Simulation summary

Compound	System	Functional	Remark	Result
amorphous In-Ga-Zn oxide (In:Ga:Zn = 10:1:1)	O atom (bonded to 3 In; 3.54 Å from the defect) at interstitial H (charge -1; as a hydroxyl; nearest metals In at 2.6 Å, In at 2.6 Å, In at 2.8 Å, In at 2.9 Å and In at 3.0 Å)	HSE06 on r2SCAN geometries	such values missed their lab check; a learned potential made the glass; it may ionize in a larger cell; metals trap two of the electrons, and in HSE06 such forms are almost never as stable as charge +1; includes a lasting rearrangement of the glass	oxygen-17 quadrupolar coupling C_Q 1.72 MHz
amorphous In-Ga-Zn-O (In:Ga:Zn = 5:1:6)	O atom (bonded to 2 In and 2 Zn; 2.91 Å from the defect) at an O vacancy holding two H (charge 0; as two H on metals; the missing O was bonded to 3 In; nearest metals In at 2.0 Å, In at 2.4 Å, In at 2.5 Å, In at 2.6 Å and In at 3.1 Å)	HSE06 on r2SCAN geometries	such values missed their lab check; a learned potential made the glass; includes a lasting rearrangement of the glass	oxygen-17 quadrupolar coupling C_Q 1.27 MHz
a-InGaZnO4 (cooling rate 3 K/ps)	O atom (bonded to 1 Ga and 2 Zn; 2.77 Å from the defect) at interstitial H (charge -1; as a hydroxyl; nearest metals Ga at 2.2 Å, In at 2.5 Å, Zn at 2.6 Å, Ga at 2.7 Å and Ga at 2.8 Å)	HSE06 on r2SCAN geometries	such values missed their lab check; a learned potential made the glass; it may ionize in a larger cell; metals trap two of the electrons, and in HSE06 such forms are almost never as stable as charge +1; includes a lasting rearrangement of the glass	oxygen-17 quadrupolar coupling C_Q 4.48 MHz
amorphous In-Ga-Zn-O (In:Ga:Zn = 4:2:3)	O atom (bonded to 2 In and 2 Zn; 2.91 Å from the defect) at an O vacancy (charge 0; the missing O was bonded to 1 In, 1 Ga and 1 Zn; nearest metals Ga at 1.6 Å, Zn at 1.7 Å, In at 2.3 Å, In at 3.0 Å and Zn at 3.1 Å)	LAK on r2SCAN geometries	such values missed their lab check; a learned potential made the glass	oxygen-17 quadrupolar coupling C_Q 2.92 MHz
a-In-Zn-O (cation ratio In:Zn = 1:1)	O atom (bonded to 4 In; 2.97 Å from the defect) at interstitial H (charge -1; as H on metal; nearest metals Zn at 1.7 Å, In at 1.9 Å, Zn at 2.5 Å, Zn at 3.2 Å and In at 3.3 Å)	r²SCAN	such values missed their lab check; a learned potential made the glass; usually not the lowest form at this charge	oxygen-17 quadrupolar coupling C_Q 1.10 MHz; quadrupole asymmetry parameter η 0.75
amorphous In-Ga-Zn-O (In:Ga:Zn = 3:1:2)	O atom (bonded to 3 In and 1 Zn; 2.43 Å from the defect) at interstitial H (charge +1; as a hydroxyl; nearest metals In at 2.6 Å, In at 2.7 Å, In at 2.8 Å, Ga at 2.8 Å and In at 2.9 Å)	LAK on r2SCAN geometries	such values missed their lab check; a learned potential made the glass	oxygen-17 quadrupolar coupling C_Q -2.55 MHz
amorphous In-Ga-Zn-O (In:Ga:Zn = 1:1:4)	O atom (bonded to 2 Ga and 1 Zn; 3.03 Å from the defect) at an O vacancy (charge +2; the missing O was bonded to 2 Ga and 1 Zn; nearest metals Zn at 2.6 Å, Ga at 3.0 Å, Zn at 3.1 Å, Ga at 3.1 Å and In at 3.1 Å)	r²SCAN	such values missed their lab check; a learned potential made the glass; includes a lasting rearrangement of the glass	oxygen-17 quadrupolar coupling C_Q 5.49 MHz; quadrupole asymmetry parameter η 0.38
a-In-Ga-O (cation ratio In:Ga = 1:2)	O atom (bonded to 1 In and 2 Ga; 3.87 Å from the defect) at an O vacancy (charge +2; the missing O was bonded to 1 In and 2 Ga; nearest metals In at 1.9 Å, Ga at 2.0 Å, Ga at 2.1 Å, In at 3.3 Å and In at 3.4 Å)	r²SCAN	such values missed their lab check; a learned potential made the glass; includes a lasting rearrangement of the glass	oxygen-17 quadrupolar coupling C_Q 5.76 MHz; quadrupole asymmetry parameter η 0.40
Ga2O3 in the amorphous phase	O atom (bonded to 4 Ga at 1.89 to 2.24 Å), sample 4, generated by quenching, no defect introduced	LAK on r2SCAN geometries	such values missed their lab check; a learned potential made the glass	oxygen-17 quadrupolar coupling C_Q 2.55 MHz
amorphous In-Ga-Zn-O (In:Ga:Zn = 2:2:1)	O atom (bonded to 1 In, 2 Ga and 1 Zn at 1.93 to 2.43 Å), sample 5, generated by quenching, no defect introduced	LAK on r2SCAN geometries	such values missed their lab check; a learned potential made the glass	oxygen-17 quadrupolar coupling C_Q 2.81 MHz
amorphous In-Ga-Zn-O (In:Ga:Zn = 1:3:2)	O atom (bonded to 1 In, 1 Ga and 1 Zn at 1.82 to 2.11 Å), sample 5, generated by quenching, no defect introduced	HSE06 on r2SCAN geometries	such values missed their lab check; a learned potential made the glass	oxygen-17 quadrupolar coupling C_Q 5.38 MHz
amorphous In-Ga-Zn-O (In:Ga:Zn = 1:2:1)	O atom (bonded to 2 In and 1 Ga; 3.04 Å from the defect) at interstitial H (charge +1; as a hydroxyl; nearest metals Ga at 2.4 Å, In at 2.6 Å, In at 2.7 Å, In at 2.9 Å and In at 3.0 Å)	LAK on r2SCAN geometries	such values missed their lab check; a learned potential made the glass	oxygen-17 quadrupolar coupling C_Q 3.71 MHz
amorphous In-Ga-Zn-O (In:Ga:Zn = 1:1:2)	O atom (bonded to 2 Ga and 1 Zn; 2.84 Å from the defect) at an O vacancy holding one H (charge +1; as H on metal; the missing O was bonded to 2 Ga and 1 Zn; nearest metals Ga at 1.8 Å, Ga at 2.1 Å, Ga at 3.2 Å, Zn at 3.4 Å and Zn at 3.4 Å)	HSE06 on r2SCAN geometries	such values missed their lab check; a learned potential made the glass; includes a lasting rearrangement of the glass	oxygen-17 quadrupolar coupling C_Q -5.87 MHz
amorphous In-Ga-Zn-O (In:Ga:Zn = 5:1:3)	O atom (bonded to 2 In and 1 Zn at 2.00 to 2.05 Å), sample 2, generated by quenching, no defect introduced	HSE06 on r2SCAN geometries	such values missed their lab check; a learned potential made the glass; the sign means little, as η is near 1	oxygen-17 quadrupolar coupling C_Q -4.04 MHz
amorphous In-Ga-Zn oxide (In:Ga:Zn = 2:1:1)	O atom (bonded to 1 In, 1 Ga and 1 Zn; 3.88 Å from the defect) at an O vacancy holding one H (charge +1; as H on metal; the missing O was bonded to 2 In and 2 Zn; nearest metals Zn at 1.8 Å, Zn at 2.0 Å, In at 2.3 Å, In at 2.6 Å and Ga at 3.4 Å)	r²SCAN	such values missed their lab check; a learned potential made the glass; the sign means little, as η is near 1	oxygen-17 quadrupolar coupling C_Q 4.22 MHz; quadrupole asymmetry parameter η 0.90
amorphous Ga-Zn oxide (Ga:Zn = 2:1)	O atom (bonded to 2 Ga and 1 Zn; 2.73 Å from the defect) at an O vacancy holding one H (charge +1; as H on metal; the missing O was bonded to 3 Ga; nearest metals Ga at 1.9 Å, Ga at 2.4 Å, Ga at 2.6 Å, Ga at 3.0 Å and Zn at 3.3 Å)	HSE06 on r2SCAN geometries	such values missed their lab check; a learned potential made the glass; includes a lasting rearrangement of the glass	oxygen-17 quadrupolar coupling C_Q 5.85 MHz